Calculated properties

Calculations on InGaAl2 (space group Pm) with PBE (remark: doubtful: it includes the strain energy of another functional's geometry) yield a heat of formation of 0.12 eV/atom. Calculations on zinc-blende SiGe (space group F-43m) with PBE yield an ω_max(Γ) of the simulation cell of 399.1 cm^-1. With r²SCAN, we obtain for an isolated sheet of AlCl₃ an EA of 1.93 eV. With LDA (VWN), we obtain for B1 InN (remark: doubtful) a DOS near EF (about ±0.2 eV) of 0.031 states/eV per atom. Calculations on cubic CsRbPtCl₆ (space group F4̄3m) with MACE-MPA-0 (machine-learned potential) yield a V/N of 32.6 Å3/atom. Calculations on triclinic In₅AlAs₆ (space group P1) with r²SCAN yield a length of lattice vector a of 4.266 Å, a cell parameter along the b axis of 7.394 Å and a c-axis lattice parameter of 11.28 Å. With HSE06, we obtain for a film, in (010) orientation, of HfVO₄ (approximately 13 Å in thickness, {110}-oriented in the parent tetragonal frame, sulfur in place of the outermost oxygen) a maximum local spin moment of 0.965 μB. With MACE-MPA-0 (machine-learned potential), we obtain for cubic Ga₄SbP₃ (space group P4̄3m) a heat of formation of -0.31 eV/atom.